crystal	space group	functional	total-energy difference E − E_C2/c [meV per atom]
BiNaO6Ti2	#99	MACE-MPA-0 (machine-learned potential)	-0.560